Simulation summary

Calculations on GaInF4 in C2/c with PET-MAD-S 1.6 (machine-learned potential) yield a shear modulus (VRH average) of 21.00 GPa, a Hill-averaged Young's modulus of 54.24 GPa, a Voigt-Reuss-Hill Poisson ratio ν_VRH of 0.292, a longitudinal wave speed cL in a polycrystal of 3.745 km s⁻¹, a transverse elastic wave velocity in the polycrystal of 2.030 km s⁻¹ and an elastic-constant Debye temperature TD of 278.8 K.
With PBEsol, we obtain for Cs4PdPtH4 in Cmmm a calculated lowest direct band-gap energy E_dir of 1.202 eV.